Within mBEEF, Li<sub>8</sub>Ge [I4/mmm, no. 139] is found to have a V/N of 16.9 A^3/atom.

LuVBiO [Pmma] was studied in PBEsol+DMFT, where its maximum long-time d-shell magnetic moment in the paramagnetic phase equals 3.030 μB and its largest instantaneous d-shell magnetic moment equals 3.210 μB.

BaLiBi [P6<sub>3</sub>/mmc, no. 194] (applied [0001]–[1-100] shear of +1.8%) was studied in GW (G0W0 from HSE06), where its computed E<sub>g</sub> equals 1.35 eV.

Sr<sub>2</sub>Ca<sub>2</sub>Ga<sub>3</sub>GeN<sub>4</sub> [Pm, no. 6] was studied in HSE06 hybrid DFT, where its computed E<sub>g</sub> equals 0.00 eV.

Ru<sub>3</sub>Ag<sub>2</sub>Co<sub>7</sub> [P3m1, no. 156] was studied in DFT (PBEsol), where its V/N equals 12.3 A^3/atom.

InSiTe<sub>3</sub> [P-31m, no. 162] was studied in r²SCAN+D3(BJ), where its a-axis lattice constant equals 7.075 Å, its unit-cell parameter c equals 7.216 Å, its mass density equals 5.582 g/cm3, its average nearest-neighbour interatomic distance equals 2.568 Å, its minimum first-shell distance around Si equals 2.308 Å and its longest Si–neighbour distance in the first coordination sphere equals 2.507 Å.

Within SCAN, ZnScBi [P4/nmm] (remark: doubtful: it includes the strain energy of another functional's geometry) is found to have an E<sub>f</sub> of -0.40 eV per atom.

CdI2-type zirconium diselenide was studied in rev-vdW-DF2, where its B<sub>0</sub> equals 33 GPa.

Fe<sub>2</sub>Au<sub>6</sub>Li [C2/m, no. 12] (lattice fixed to that of Fe<sub>2</sub>Au<sub>6</sub>Cu) was studied in r2SCAN meta-GGA, where its magnetic moment equals 0.78 μB/atom.

Cs<sub>2</sub>Rb<sub>2</sub>Mg<sub>4</sub>Sb<sub>3</sub>As [I4mm, no. 107] was studied in DFT-LDA, where its electron band mass equals 0.30 mₑ.

YFe<sub>2</sub> [Fd-3m, no. 227] was studied in PET-OMat-S (machine-learned potential), where its E<sub>f</sub> equals -0.04 eV per atom.

CS<sub>14</sub> [R-3m, no. 166] (under 1.5 GPa pressure) was studied in PBEsol+D3(BJ), where its computed E<sub>g</sub> equals 1.79 eV.

Within PET-OMat-S (machine-learned potential), V<sub>2</sub>Cr<sub>3</sub> [I4/mmm, no. 139] (biaxial ε<sub>∥</sub> = -3%, (001) plane) is found to have a V/N of 11.7 A^3/atom.

Within B1WC, KTlInF<sub>7</sub> [Immm, no. 71] (Imm2-type order, 100% pairs of dissimilar atoms) is found to have a computed E<sub>g</sub> of 4.31 eV.

V<sub>6</sub>MnCo [Pm-3, no. 200] was studied in rev-vdW-DF2, where its density of states within about 0.2 eV of the Fermi energy equals 0.962 states/eV per atom.

Within DFT (PBEsol), strontium copper tungstate [I4/m, no. 87] is found to have a density of states within about 0.2 eV of the Fermi energy of 0.309 states/eV per atom.